Computed values

- In5K2LiNa2O10 in R-3m: r²SCAN cell volume per atom 12.9 A^3/atom
- CaCu2GeSnTe4 in Cm: r2SCAN+rVV10 (remark: without LO-TO splitting) ω_max(Γ) 205 cm^-1